MACE-MPA-0 (machine-learned potential) gives MgAgInGa (space group #8) a shear modulus (Hill average) of 10.78 GPa, a Young's modulus (Hill average) of 29.98 GPa, an elastic constant C11 of 64.80 GPa, an elastic constant C12 of 46.51 GPa, an elastic constant C13 of 32.09 GPa and an elastic constant C33 of 62.93 GPa.